Simulation summary

GaMe3 adsorbed on diamond(111), with one H on each top C atom (not dissociated, surface concentration 1.14E14 cm-2) was studied in r2SCAN+rVV10 (remark: not checked against measurements), where its binding energy to the surface (negative if bound) equals -0.46 eV.

GaMe3 adsorbed on bare Ge(111), with adatoms and rest atoms (2×2) (coverage 0.60 per nm², intact) was studied in r2SCAN+rVV10 (remark: this method missed its lab check; at best metastable, as a reacted form is lower in r2SCAN+rVV10), where its binding energy to the surface (negative if bound) equals -0.85 eV.

Within r2SCAN+rVV10//rev-vdW-DF2, SiClF3(ads) on CoSi2(110) with Co/Si termination (remark: the same calculation in rev-vdW-DF2 missed its lab check) is found to have a ΔE_ads (negative for stable adsorption) of -0.38 eV and a ΔEf [HF(g)/SiH4(g)/HCl(g)/H2(g) reference] of -5.35 eV.

Within ωB97M-V//r2SCAN+rVV10, XeF2 adsorbed on fluorinated rutile SnO2(110) with 4.7 terminal and 4.7 bridging F per nm² (not dissociated, surface concentration 0.78E14 cm-2) (remark: not checked against measurements; depends on the slab's thickness) is found to have a binding energy to the surface (negative if bound) of -0.51 eV.

Within HSE06-D3//r2SCAN+rVV10, C2H6 adsorbed on the clean AlN(10-10) surface (not dissociated, surface concentration 1.08E14 cm-2) (remark: not checked against measurements) is found to have a binding energy to the surface (negative if bound) of -0.59 eV.

pyridine adsorbed on bare tetragonal SrTiO3(001), SrO-ended (not dissociated, surface concentration 0.83E14 cm-2) was studied in HSE06-D3//r2SCAN+rVV10 (remark: the real surface's reconstruction is left out), where its binding energy to the surface (negative if bound) equals -0.88 eV.

Within optB88-vdW//rev-vdW-DF2, AlH3(N(CH3)3) adsorbed on Al/Rh-terminated RhAl(110) precovered with 11.9 F per nm² (1.01 nm² surface supercell) (remark: the same calculation in rev-vdW-DF2 missed its lab check on clean surfaces; the surface itself rearranges; the layer rearranges into a lower form than its reference; an adsorbed state may be short-lived; it may split as it lands; the layer has a lower arrangement that the search missed; may include a further rebuilding of the surface) is found to have a ΔE_ads (negative for stable adsorption) of -4.18 eV.

Within ωB97M-V//r2SCAN+rVV10, N adatom on F-terminated Si(111) (one F per top-layer Si atom) (adsorbate density 0.87 nm^-2) (remark: not checked against measurements; an idealized termination) is found to have a binding energy to the surface (negative if bound) of -4.39 eV and an Ead referenced to 0.5 N2 of 0.62 eV.

Within optB88-vdW//rev-vdW-DF2, Ni(dmap)2 adsorbed on Al/Ni-terminated NiAl(110) precovered with 2.4 CH3 per nm² (1.64 nm² cell, dmap: 1-dimethylamino-2-propoxide) (remark: the same calculation in rev-vdW-DF2 missed its lab check on clean surfaces) is found to have a ΔE_ads (negative for stable adsorption) of -2.15 eV and a ΔΔE_ads vs. clean surface (positive = weaker binding) of 0.19 eV.

Within vdW-DF2, MoO2Cl2 adsorbed on TiN(111), with a full layer of F in the places of the next N (coverage 1.08 per nm², intact) (remark: not checked against measurements; partly dissociated, with a bond stretched by over 18%; an idealized termination; at best metastable, as a reacted form is lower in r2SCAN+rVV10; a bond of the surface opens) is found to have a binding energy to the surface (negative if bound) of -0.23 eV.

Within RPBE//rev-vdW-DF2, Ir(CH2CHCH2)3 adsorbed on Ir(111) precovered with 7.4 O per nm² (1.61 nm² cell) (remark: the same calculation in rev-vdW-DF2 missed its lab check on clean surfaces) is found to have a ΔE_ads (negative for stable adsorption) of 0.27 eV.

Zr(NEtMe)4 adsorbed on a free monolayer of h-BN (not dissociated, surface concentration 0.74E14 cm-2) was studied in rev-vdW-DF2//r2SCAN+rVV10 (remark: not checked against measurements), where its binding energy to the surface (negative if bound) equals -0.76 eV.

atomic Cl adsorbed on Al-terminated θ-CuAl2(001) precovered with 6.2 C2H5 per nm² (1.46 nm² surface supercell) was studied in rev-vdW-DF2 (remark: this method missed its lab check on clean surfaces; the surface itself rearranges; the layer has a lower arrangement that the search missed), where its ΔE_ads (negative for stable adsorption) equals -3.34 eV and its ΔΔE_ads vs. clean surface (positive = weaker binding) equals 0.56 eV.

HF on the (111) surface of rhodium precovered with 9.9 fluorine atoms per nm² (1.01 nm² surface supercell) was studied in rev-vdW-DF2 (remark: this method missed its lab check on clean surfaces; an adsorbed state may be short-lived), where its ΔE_ads (negative for stable adsorption) equals -0.73 eV.

GaEt3 adsorbed on α-cristobalite SiO2(101) with 4.9 F per nm² (not dissociated, surface concentration 0.61E14 cm-2) was studied in r2SCAN+rVV10 (remark: not checked against measurements), where its binding energy to the surface (negative if bound) equals -0.61 eV.

Within rev-vdW-DF2//r2SCAN+rVV10, OH adsorbed on hydroxylated MgO(111), with 13.1 bridging OH per nm² (not dissociated, surface concentration 1.09E14 cm-2) (remark: not checked against measurements; the gap nearly closes, so it's sensitive to the cell and method) is found to have a binding energy to the surface (negative if bound) of -1.14 eV.